gas-phase ion-pair formation e⁻ + SnH3(vinyl) → SnH2(vinyl)⁺ + H⁻ + e⁻ by B2GP-PLYP-D3(BJ)//ωB97X-D3(BJ) (remark: not checked against measurements) => reaction threshold energy from thermochemistry at 0 K 9.54 eV
hydrated C4H5O6⁻ ion in solution, singlet, protonated at alcohol O ×2 and carboxyl O; ligand, in any protonation state: L-tartrate by ωB97M-V/SMD//B3LYP-D4 with no outer waters => ε_HOMO -9.735 eV, LUMO energy (may be a diffuse state) 0.898 eV, continuum-model energy of solvation -291.6 kJ mol⁻¹, dipole moment about the center of mass 10.63 D
diamond cubic Si (space group Fd-3m, cubic), complex of Al at a substitutional site and H at an interstitial site, charge 0, atom: Si with 3 Si at 2.34 to 2.35 Å and 1 Al at 2.38 Å, 2.4 Å from the defect by PBEsol ΔSCF on r²SCAN geometries (remark: such values missed their lab check; one k-point can split like atoms by about 0.3 eV; the frozen core may make Si's shifts 10 to 20% too large) => EB(Si 2p) − EB(Si 2p, perfect crystal) -0.42 eV
antimony-doped Si3Ge (P-4m2) containing 3.8×10²⁰ cm⁻³ of substitutional Sb_Ge (3.12% of that sublattice), neutral dopants arranged periodically in an ordered alloy, fixed undoped r2SCAN cell, without spin-orbit interaction by HSE06 on r²SCAN geometries (remark: this method missed its lab check) => conductivity effective mass along c (pristine host, rigid-band model, same electron density) 0.350 m_0, rigid-band optical mass m*_opt perpendicular to c of the undoped crystal at matched electron density 0.470 m_0